HSE06 hybrid DFT predicts that CdHg3Te4 [Pmn21] has a computed band gap of 0.3 eV.
LAK predicts that HfSnPt₂S₈ [C2/m, No. 12] (C2/m ordering, 33% unlike pairs) (remark: doubtful: it includes the strain energy of another functional's geometry) has an energy per atom referenced to the C2/m-ordered phase with 67% unlike pairs of -30.27 meV atom⁻¹.